Calculated properties

CO at the Se site of a free-standing CdI2-type (1T) PtSe2 monolayer | dielectric-dependent range-separated hybrid r2SCAN (remark: such values missed their lab check) | ε(+/0) − E_v 0.50 eV | donor ionization energy (+/0) 1.98 eV | absolute (+1/0) transition level (vacuum level = 0) -5.95 eV | acceptor ionization energy (0/-) 1.62 eV | E_c − ε(0/-) 0.86 eV | absolute (0/-1) transition level (vacuum level = 0) -4.82 eV
monoclinic HfO2, (In(Hf) + H(i)) complex, charge-state-specific ground-state geometry | HSE06 (remark: the pair may not be bound; not checked against measurements) | ε(0/2-) − E_v 4.36 eV | pressure coefficient of ε(0/-2) − E_V 11 meV/GPa | pressure coefficient of the depth of the (0/-2) charge transition level below the conduction band edge -11 meV/GPa
4H-SiC (P63mc), S on C's site next to a vacancy of Si, on the hexagonal site of Si and the quasi-cubic site of C, net spin 1 μB at charge +1 and 2 μB at charge 0 | DD-r2SCAN (remark: the spin is unsure; may be a broken-symmetry spin state) | ε(+/0) − E_v 1.54 eV | donor ionization energy (+/0) 1.97 eV
Zn4SeS3 (P-43m, No. 215), P(S) center, alloy with ordered site occupancies | DD-RSH-CAM (remark: not converged with the cell's size; this method missed its lab check) | ε(+/0) − E_v 0.75 eV | donor ionization energy (+/0) 2.96 eV
HfSiO4 (I41/amd, No. 141), Pt(Si) center | G0W0@r2SCAN + r2SCAN relaxation energies (remark: spin-orbit coupling matters here, and is left out; less sure for a partly filled d or f shell; the host's gap may be too narrow; not converged with the cell's size; not checked against measurements) | ε(2+/+) − E_v 0.79 eV | ε(+/0) − E_v 2.04 eV | acceptor ionization energy (0/-) 3.54 eV | ε(-/2-) − E_v 4.59 eV
zinc-blende GaAs (F-43m), O on As's site next to a vacancy of As, net spin 0 μB at charge +2 and 1 μB at charge +1, in a metastable form at charge +2 | DD-r2SCAN (remark: one charge is never the lowest (negative U)) | ε(2+/+) − E_v 0.41 eV | E_c − ε(2+/+) 0.94 eV
HfZrO4 (P-1, No. 2), Sr(Zr) center, alloy with ordered site occupancies | DD-RSH-CAM | ε(+/0) − E_v 1.57 eV | donor ionization energy (+/0) 4.96 eV | ε(0/2-) − E_v 1.97 eV | E_c − ε(0/2-) 4.56 eV
zinc-blende ZnSe, Bi(Zn) center | r2SCAN with HSE06 band edges + a polaron self-interaction correction (remark: spin-orbit coupling matters here, and is left out; the host's gap may be too narrow) | ε(+/0) − E_v 1.91 eV | donor ionization energy (+/0) 0.51 eV
β-Si3N4 (P63/m), Ge on Si's site next to P on Si's site, net spin 1 μB at charge 0 and 0 μB at charge -1, in a metastable form at charge 0 | r2SCAN (remark: one charge is never the lowest (negative U); it has rearranged away from the named sites; this method missed its lab check) | acceptor ionization energy (0/-) 2.28 eV | E_c − ε(0/-) 2.71 eV
Ge4SeS3 (P-1, No. 2), P(i) center, alloy with ordered site occupancies | HSE06 (remark: a lower state may be missing; a charge may not be stable; this method missed its lab check) | ε(3+/+) − E_v 0.17 eV | E_c − ε(3+/+) 1.47 eV
cubic InP (F-43m, No. 216), P(i) center, net magnetization 0 μB (q = +1), 1 μB (q = 0) | HSE06 | ε(+/0) − E_v 0.98 eV | donor ionization energy (+/0) 0.37 eV
corundum (Al2O3), (Y(Al) + O(i)) complex, charge-state-specific ground-state geometry | HSE06 (remark: not checked against measurements) | ε(2+/+) − E_v 0.23 eV | pressure coefficient of ε(+2/+1) − E_V -16 meV/GPa | pressure coefficient of the depth of the (+2/+1) charge transition level below the conduction band edge 67 meV/GPa
quartz (SiO2) (P3221, No. 154), B(i) center, net magnetization 1 μB (q = 0), 0 μB (q = -1), metastable geometry for q = -1 | r2SCAN (remark: one charge is never the lowest (negative U); this method missed its lab check) | acceptor ionization energy (0/-) 5.12 eV | E_c − ε(0/-) 1.48 eV
antiferrodistortive SrTiO3, Mn(Ti) center, net magnetization 4 μB (q = -1), 5 μB (q = -2) | DD-r2SCAN (remark: depends on the cell's size; may include a distortion of the host itself) | ε(-/2-) − E_v 2.91 eV | E_c − ε(-/2-) 0.84 eV
c-BN, (Si(B) + V(B)) complex, charge-state-specific ground-state geometry | DD-r2SCAN (remark: not checked against measurements) | ε(-/2-) − E_v 3.40 eV | pressure coefficient of ε(-1/-2) − E_V 6 meV/GPa | pressure coefficient of the depth of the (-1/-2) charge transition level below the conduction band edge -2 meV/GPa
cubic Y2O3 (Ia-3, No. 206), Cu(Y) center, 6-fold O-coordinated Y site, mean distance 2.28 Å, total magnetic moment 1 μB for q = -1 and 0 μB for q = -2 | DD-r2SCAN (remark: it has rearranged away from the named sites) | ε(-/2-) − E_v 4.48 eV | E_c − ε(-/2-) 2.34 eV
rock-salt PbSe (Fm-3m), Gd on Pb's site | r2SCAN+rVV10 with HSE06 band edges + a hydrogenic model with r2SCAN's band mass (remark: spin-orbit coupling matters here, and is left out; this method missed its lab check; 4f levels left out) | ε(+/0) − E_v 0.72 eV | donor ionization energy (+/0) 0.00 eV
In3AlAs4 (P-43m), interstitial Li, an ordered alloy | r2SCAN+rVV10 with HSE06 band edges + a hydrogenic model with r2SCAN's band mass (remark: a lower state may be missing; spin-orbit coupling matters here, and is left out) | ε(+/0) − E_v 1.03 eV | donor ionization energy (+/0) 0.00 eV
2H-AlN, (Sc(Al) + H(i)) complex, net magnetization 0 μB (q = +1), 1 μB (q = 0), metastable geometry for q = +1 | HSE06 (remark: one charge is never the lowest (negative U)) | ε(+/0) − E_v 3.82 eV | donor ionization energy (+/0) 1.78 eV
InAlP2 (P-4m2, No. 115), K(In) center | G0W0@r2SCAN + r2SCAN relaxation energies (remark: not converged with the cell's size; not checked against measurements) | ε(-/2-) − E_v 1.33 eV
luzonite Ga3AlAs4 (P-43m, No. 215), H(As) center, alloy with ordered site occupancies | DD-RSH-CAM | ε(2+/0) − E_v 0.63 eV | E_c − ε(2+/0) 1.26 eV | ε(0/2-) − E_v 1.29 eV | E_c − ε(0/2-) 0.60 eV
GaAlSb2 (P-4m2, No. 115), Si(Ga) center, alloy with ordered site occupancies | HSE06 (remark: spin-orbit coupling matters here, and is left out; a less sure level; this method missed its lab check) | ε(+/0) − E_v 1.03 eV | donor ionization energy (+/0) 0.06 eV
Mg3CdTe4 (P-43m), Bi on Cd's site, an ordered alloy | DD-RSH-CAM (remark: spin-orbit coupling matters here, and is left out) | ε(+/0) − E_v 2.14 eV | donor ionization energy (+/0) 1.22 eV | acceptor ionization energy (0/-) 2.54 eV | E_c − ε(0/-) 0.81 eV
one excess Ni atom in organosilicate low-k dielectric (SiCOH) with 1/4 of bridges as CH2, ground-state site in each structural model, averaged over models | PBEsol on r2SCAN geometries (remark: not checked against measurements; the glass is a bond-switching model; inside a band) | ε(2+/+) − E_v -0.12 eV